DFT results

formula & case & method & remark & result \\
\hline
SiBrCl₂(ads) on Mo₅Si₃(110) with Si termination & - & optB88-vdW//rev-vdW-DF2 & the same calculation in rev-vdW-DF2 missed its lab check & formation energy w.r.t. HCl(g) + SiH₄(g) + HBr(g) + H₂(g) -3.66 eV \\
CHOH adsorbed on Mo(110) precovered with 10.7 O per nm² & 1.12 nm² cell & rev-vdW-DF2 & this method missed its lab check on clean surfaces; the layer has a lower arrangement that the search missed & ΔE_f (vs. CH₄(g), H₂O(g), H₂(g)) 1.18 eV \\
V_O in amorphous In-Ga-Zn-O (In:Ga:Zn = 3:2:1 at. ratio) & mean over 4 sites with 2 In + 1 Ga + 1 Zn around the O site, Fermi level at the conduction band minimum, against ½O2 & DFT-HSE06 & a learned potential made the glass; not checked against measurements & formation energy in charge state +2 2.93 eV \\
V_O near the a-SiO₂/a-InGaZnO₄ interface, model 2 & z = 5.5 Å into a-InGaZnO₄ (z = 0 at interface 2), bonding neighbors: 3 Ga, 1 In, E_F = 0 at the a-InGaZnO₄ VBM, O₂ molecules as chemical potential reference & HISS & one site in one model; not converged with the cell's size; not checked against measurements & defect formation energy in charge state +1 0.93 eV; defect formation energy in charge state 0 4.33 eV \\
SiCl2I adsorbed on Ru/Si-terminated CsCl-type RuSi(110) & - & optB88-vdW//rev-vdW-DF2 & the same calculation in rev-vdW-DF2 missed its lab check & formation energy w.r.t. HCl(g) + SiH₄(g) + HI(g) + H₂(g) -4.22 eV \\
CHOH on Rh(111) with 6.0 preadsorbed Cl atoms per nm² & simulation cell of 1.01 nm² in the surface plane & r²SCAN+rVV10//rev-vdW-DF2 & the same calculation in rev-vdW-DF2 missed its lab check on clean surfaces; the slab's lower magnetic state isn't used & ΔE_f (vs. CH₄(g), H₂O(g), H₂(g)) 1.37 eV; adsorption energy relative to that on the clean surface (positive = destabilized) 0.10 eV \\
SiH2SiH2 adsorbed on Si-terminated ZrSi2(021) (axes c < a < b) & - & r²SCAN+rVV10//rev-vdW-DF2 & the same calculation in rev-vdW-DF2 missed its lab check & ΔE_form (ref. SiH₄(g) and H₂(g)) -2.12 eV \\
one Cl atom replacing one O atom in amorphous In-Zn oxide (In:Zn atomic ratio 1:5) & in place of an O atom that was bonded to Zn at 1.98 and 2.01 Å and In at 2.16 and 2.23 Å, Fermi level at the bottom of the conduction band, with 1/2 Cl₂ and 1/2 O₂ as references & DFT-HSE06 & a learned potential made the glass; not checked against measurements; one site in one model & formation energy in charge state +1 1.28 eV \\
CH₃N(CH₂)CH₃ adsorbed on Al₃Sc(111) exposing both Al and Sc atoms & - & r²SCAN+rVV10//rev-vdW-DF2 & the same calculation in rev-vdW-DF2 missed its lab check & ΔE_f (vs. CH₄(g), NH₃(g), H₂(g)) 2.33 eV \\
Cl_O defect in a-In-Ga-Zn-O with a cation ratio of In:Ga:Zn = 1:1:2 & O site with d(O–Zn) = 1.98, 2.13 Å and d(O–In) = 2.11, 2.21 Å in the defect-free cell, ε_F at CBM, μ = ½E(Cl₂) and ½E(O₂) & HISS & a learned potential made the glass; not checked against measurements; one site in one model & formation energy in charge state +1 2.25 eV; formation energy in charge state -1 4.88 eV \\
Ti(N(CH3)2)2Cl adsorbed on Si-terminated C54-TiSi2(111) & - & r²SCAN+rVV10//rev-vdW-DF2 & the same calculation in rev-vdW-DF2 missed its lab check; some starts fell apart, so it may be short-lived & formation energy E_f with respect to solid titanium and gaseous CH₄, NH₃, HCl and H₂ 0.07 eV \\
H2O impurity (one molecule, intact or as two OH) in amorphous 5:1:3 In-Ga-Zn oxide & at a site beside a void where it rests at charge 0 as two hydroxyls, with O bonded to In at 2.09 Å, In at 2.21 Å, and O bonded to Zn at 2.06 Å, In at 2.16 Å, In at 2.45 Å, Fermi level at the conduction band minimum, against water vapour & DFT-HSE06 & a learned potential made the glass; not checked against measurements, and a related check on crystals missed; without dispersion; one site in one model; includes a lasting rearrangement of the glass & formation energy in charge state 0 -1.20 eV \\
AlCp adsorbed on Al-terminated θ-CuAl2(001) & - & RPBE//rev-vdW-DF2 & the same calculation in rev-vdW-DF2 missed its lab check & formation energy (against AlCp(g)) -0.85 eV; formation energy, ΔE_form, using solid Al, CH₄ gas and H₂ gas as references 6.37 eV \\
O_i defect in amorphous In-Zn oxide, cation ratio In:Zn = 1:1 & at a site where it rests at charge 0 as a peroxide ion, with O bonded to Zn at 1.94 Å, In at 2.22 Å, Zn at 2.38 Å, and O bonded to Zn at 1.95 Å, In at 2.28 Å, Zn at 2.47 Å, Fermi level at the conduction band minimum, against ½O2 & HSE06 (relaxed in HSE06) & a learned potential made the glass; not checked against measurements, and a related check on crystals missed; one site in one model & formation energy in charge state 0 1.03 eV; formation energy in charge state -1 0.80 eV; formation energy in charge state -2 -0.06 eV \\
CH3CC adsorbed on Sc/Si-terminated ScSi(010) (axes c < a < b) & - & optB88-vdW//rev-vdW-DF2 & the same calculation in rev-vdW-DF2 missed its lab check & ΔE_form (ref. CH₄(g) and H₂(g)) 3.34 eV \\
O vacancy holding one H in amorphous In-Zn oxide (In:Zn = 5:1) & site-averaged, Fermi level at the conduction band minimum (n-type limit), ½O₂ and ½H₂ references & HISS & a learned potential made the glass; not checked against measurements; some of its traps are shallow in r2SCAN, and may ionise in a larger cell & formation energy in charge state -1 4.63 eV \\
O interstitial defect in amorphous InGaZnO₄, cooling rate = 270 K/ps & at a site where it rests at charge 0 as a peroxide ion, with O bonded to Ga at 1.90 Å, Ga at 2.04 Å, and O bonded to In at 2.31 Å, Zn at 2.31 Å, In at 2.63 Å, Fermi level at the conduction band minimum, against ½O2 & DD-PBE0 & a learned potential made the glass; not checked against measurements, and a related check on crystals missed; one site in one model & formation energy in charge state 0 0.89 eV; formation energy in charge state -2 -1.81 eV \\
Co(NO) adsorbed on CoAl(110) exposing both Al and Co atoms & - & r²SCAN+rVV10//rev-vdW-DF2 & the same calculation in rev-vdW-DF2 missed its lab check; the energy of spin polarization is rev-vdW-DF2's; the slab's lower magnetic state isn't used & E_f (vs. Co(s), NH₃(g), H₂O(g), H₂(g)) 3.22 eV \\
Cl_O defect in a-In-Ga-Zn-O with a cation ratio of In:Ga:Zn = 1:2:1 & O site, originally CN = 3 with r(O–Ga) = 1.84, 1.87 Å and r(O–Zn) = 2.33 Å, E_C − E_F = 0, w.r.t. ½Cl₂ and ½O₂ & DFT-r2SCAN & a learned potential made the glass; not checked against measurements; one site in one model & formation energy in charge state +1 0.87 eV; formation energy in charge state -1 2.84 eV \\
adsorbed Ta(HCl)NCl₄ species on the N-terminated (101̄1) facet of ε-phase TaN & - & r²SCAN+rVV10//rev-vdW-DF2 & the same calculation in rev-vdW-DF2 missed its lab check; some starts fell apart, so it may be short-lived & E_f (vs. Ta(s), HCl(g), NH₃(g), H₂(g)) -7.97 eV \\
MoO₂(HBr)(NH₂) adsorbate on the mixed molybdenum/nitrogen termination of beta-Mo₂N(001) & - & rev-vdW-DF2 & this method missed its lab check; some starts fell apart, so it may be short-lived & formation energy E_f with respect to solid molybdenum and gaseous HBr, NH₃, H₂O and H₂ -3.56 eV \\
STHs (O-O peroxide defect, q = +2) in a-In-Ga-O (In/Ga = 1/1) & within a few angstroms of one oxygen site at the valence band top, originally bonded to gallium at 1.85 Å and indium at 2.02 and 2.22 Å, Fermi level at the conduction band bottom, relative to the film without the defect & DD-PBE0 & a learned potential made the glass; not checked against measurements, and a related check on crystals missed; one site in one model & formation energy in charge state +2 3.50 eV \\
Cl_i defect in amorphous In-Ga oxide, cation ratio In:Ga = 1:5 & E_F = E_CBM, with respect to ½Cl₂, site geometry at charge -1: chloride ion, d(Cl–Ga) = 2.27 and 2.60 Å & DD-PBE0 & a learned potential made the glass; not checked against measurements; one site in one model & formation energy in charge state -1 -0.70 eV \\
oxygen vacancy near the a-HfO₂/a-In₂O₃ interface & with the Fermi level at the a-In₂O₃ VBM and O₂ molecules as reference state, 3.0 Å into a-HfO₂ from interface 2, 3 hafnium neighbors & DFT-r2SCAN & one site in one model; a lower structure may be missing; not checked against measurements & defect formation energy in charge state +2 -0.09 eV \\
N₂_i molecule in a-In-Ga-Zn-O at an In:Ga:Zn atomic ratio of 3:1:1 & next to a void, where at charge 0 it settles as molecular N₂, both N atoms lacking metal bonds, Fermi level at the bottom of the conduction band, N₂ gas as the reference state & HSE06 (relaxed in HSE06) & a learned potential made the glass; not checked against measurements; without dispersion; one site in one model & formation energy in charge state 0 0.89 eV \\
Ni(Me-amd) adsorbed on Al/Ni-terminated NiAl(110) precovered with 12.8 Al per nm² & 0.94 nm² cell, Me-amd: N,N'-dimethylacetamidinate & rev-vdW-DF2 & this method missed its lab check on clean surfaces & E_f (vs. Ni(s), CH₄(g), NH₃(g), H₂(g)) 2.14 eV; adsorption energy relative to that on the clean surface (positive = destabilized) -1.77 eV \\
CH₃C(C)C(CH₂)CH₃_ads on ruthenium (0001) & - & optB88-vdW//rev-vdW-DF2 & the same calculation in rev-vdW-DF2 missed its lab check & ΔE_form (ref. CH₄(g) and H₂(g)) 3.90 eV \\
one Cl atom replacing one O atom in amorphous In-Zn oxide (In:Zn atomic ratio 2:1) & n-type limit (E_F at the CBM), ½Cl₂ and ½O₂ reservoirs, O site with pre-defect bonds to In of 2.05, 2.10, 2.20 and 2.34 Å & HSE06 (relaxed in HSE06) & a learned potential made the glass; not checked against measurements; one site in one model; includes a lasting rearrangement of the glass & formation energy in charge state +1 0.90 eV; formation energy in charge state -1 4.05 eV \\
W(CH₃)_ads on tungsten (110) & - & rev-vdW-DF2 & this method missed its lab check & formation energy, ΔE_form, using solid W, CH₄ gas and H₂ gas as references 1.41 eV \\
cyclo[CCCHCHCH] adsorbed on Co/Si-terminated CoSi(100) precovered with 16.2 Si per nm² & simulation cell of 1.17 nm² in the surface plane & optB88-vdW//rev-vdW-DF2 & the same calculation in rev-vdW-DF2 missed its lab check on clean surfaces; the surface itself rearranges; the layer rearranges into a lower form than its reference; the layer is metastable & ΔE_form (ref. CH₄(g) and H₂(g)) 4.80 eV; adsorption energy relative to that on the clean surface (positive = destabilized) -1.46 eV \\
one added water molecule (whole or as two hydroxyls) in amorphous In-Ga-Zn oxide (In:Ga:Zn = 3:1:2) & at a site beside a void where it rests at charge 0 as two hydroxyls, with O bonded to Ga at 1.86 Å, Zn at 2.02 Å, and O bonded to In at 2.11 Å, In at 2.33 Å, Fermi level at the conduction band minimum, against water vapour & DFT-HSE06 & a learned potential made the glass; not checked against measurements, and a related check on crystals missed; without dispersion; one site in one model & formation energy in charge state 0 -1.32 eV \\
Ni(CH3CH(CH3)NCHCHNC(CH3)CH3) adsorbed on Ni(111) & - & optB88-vdW//rev-vdW-DF2 & the same calculation in rev-vdW-DF2 missed its lab check & E_f (vs. Ni(s), CH₄(g), NH₃(g), H₂(g)) 6.73 eV \\